CaIn5Rh2 [Immm]; r²SCAN; N_3d(E_F) of Ca in states/(eV·Ca atom): 0.25; N_4d(E_F) of Rh in states/(eV·Rh atom): 0.50; N_5s(E_F) of In in states/(eV·In atom): 0.042; N_5p(E_F) of In in states/(eV·In atom): 0.31
Ba8In2Pt [C2/m]; r²SCAN; shortest Ba–Pt distance: 3.14 Å; shortest Ba–In distance: 3.56 Å